Simulation summary

Task: estimate the DFT-PBEsol result for ordered W$_{0.5}$Mo$_{0.5}$S$_{0.5}$Se$_{1.5}$ [P3m1] (remark: doubtful: it includes the strain energy of another functional's geometry).
Answer: enthalpy of formation -0.69 eV atom⁻¹